Calculated properties

formula	case	functional	remark	result
bare WC(0001), ending in W	ordered monolayer of the phosphonic acid C10H6F17O3P (R-PO(OH)2 → RPO3H* + ½ H2, R = 1H,1H,2H,2H-perfluorodecyl), 2.73 molecules per nm², 1 per cell	optB88-vdW on rev-vdW-DF2 geometries	this kind of calculation missed its lab check; such changes were mostly too negative; noisy by about 0.05 eV	work function difference (coated minus uncoated) -0.54 eV
pristine anatase TiO2(101)	ordered monolayer of the carboxylic acid C7HF5O2 (R-COOH → RCOO* + H*, R = pentafluorophenyl, H* on a surface anion), 3.45 molecules per nm², 2 per cell	r2SCAN+rVV10 on rev-vdW-DF2 geometries	this kind of calculation missed its lab check; such changes were mostly too negative	coating-induced vacuum level shift without band bending 0.00 eV
bare Co(0001)	ordered monolayer of the phosphonic acid C12H11O3P (R-PO(OH)2 → RPO3H* + ½ H2, R = biphenyl-4-yl), 3.81 molecules per nm², 2 per cell	BEEF-vdW on rev-vdW-DF2 geometries	this kind of calculation missed its lab check; such changes were mostly too negative	work function difference (coated minus uncoated) -2.16 eV
bare Mo(110)	ordered monolayer of the carboxylic acid C7H5F9O2 (R-COOH → RCOO* + ½ H2, R = 1H,1H,2H,2H-perfluorohexyl), 3.58 molecules per nm², 1 per cell	rev-vdW-DF2	this kind of calculation missed its lab check; such changes were mostly too negative; a carboxylate has bent over, and binds through its carbon too	work function difference (coated minus uncoated) 0.80 eV
bare Ag(111) surface	ordered monolayer of the amine C12H27N (R-NH2 → RNH2*, R = dodecyl), 5.56 molecules per nm², 2 per cell	r2SCAN+rVV10 on rev-vdW-DF2 geometries	this kind of calculation missed its lab check; such changes were mostly too negative; not every molecule is bonded to the surface	work function difference (coated minus uncoated) -1.75 eV
unmodified AlN (10-10) surface	ordered monolayer of the phosphonic acid C2H7O3P (R-PO(OH)2 → RPO3H* + H*, R = ethyl, H* on a surface anion), 3.24 molecules per nm², 1 per cell	r2SCAN+rVV10 on rev-vdW-DF2 geometries	this kind of calculation missed its lab check; such changes were mostly too negative; protons moved, so the layer isn't quite the equation's product	coating-induced vacuum level shift without band bending 0.80 eV
bare Au(111)	ordered monolayer of the phosphonic acid C12H24F3O3P (R-PO(OH)2 → RPO3H* + ½ H2, R = 12,12,12-trifluorododecyl), 3.92 molecules per nm², 2 per cell	rev-vdW-DF2	this kind of calculation missed its lab check; such changes were mostly too negative; without the herringbone reconstruction	work function difference (coated minus uncoated) 0.49 eV
bare Pt(111) surface	ordered monolayer of the alcohol C10H5F17O (R-OH → RO* + ½ H2, R = 1H,1H,2H,2H-perfluorodecyl), 3.75 molecules per nm², 1 per cell	r2SCAN+rVV10 on rev-vdW-DF2 geometries	this kind of calculation missed its lab check; such changes were mostly too negative	work function difference (coated minus uncoated) 0.36 eV
bare Cu(111) surface	ordered monolayer of the alcohol C10H5F17O (R-OH → RO* + ½ H2, R = 1H,1H,2H,2H-perfluorodecyl), 2.6 molecules per nm², 1 per cell	rev-vdW-DF2	this kind of calculation missed its lab check; such changes were mostly too negative	work function difference (coated minus uncoated) 0.12 eV
bare monoclinic WO3(001)	ordered monolayer of the phosphonic acid C11H23O3P (R-PO(OH)2 → RPO3H* + H*, R = undec-10-enyl, H* on a surface anion), 1.84 molecules per nm², 1 per cell	r2SCAN+rVV10 on rev-vdW-DF2 geometries	this kind of calculation missed its lab check; such changes were mostly too negative; protons moved, so the layer isn't quite the equation's product	coating-induced vacuum level shift without band bending -1.01 eV
unmodified RuAl (110) surface	ordered monolayer of the amine C18H39N (R-NH2 → RNH2*, R = octadecyl), 5.32 molecules per nm², 2 per cell	rev-vdW-DF2	this kind of calculation missed its lab check; r2SCAN+rVV10's magnetism here may be an artefact; such changes were mostly too negative; its size may be too small, as electrons may leak into the layer	work function difference (coated minus uncoated) -3.20 eV
bare Ni(111) surface	ordered monolayer of the thiol C12H10S (R-SH → RS* + ½ H2, R = biphenyl-4-yl), 4.81 molecules per nm², 2 per cell	r2SCAN+rVV10 on rev-vdW-DF2 geometries	this kind of calculation missed its lab check; such changes were mostly too negative	work function difference (coated minus uncoated) -1.91 eV
bare rutile GeO2(110)	ordered monolayer of the alcohol C18H38O (R-OH → RO* + H*, R = octadecyl, H* on a surface anion), 2.8 molecules per nm², 1 per cell	r2SCAN+rVV10 on rev-vdW-DF2 geometries	this kind of calculation missed its lab check; sensitive to the slab's thickness; such changes were mostly too negative	coating-induced vacuum level shift without band bending -1.50 eV